Within r2SCAN+rVV10, P63/mmc C(0001) on Fddd InOF(100) (remark: this method failed a lab check: work of separation) is found to have a work of separation of 0.33 J/m².